First-principles data

sigma-Ta<sub>2</sub>Al in P4<sub>2</sub>/mnm
functional: optB88-vdW
atomic volume: 17.1 Å³/atom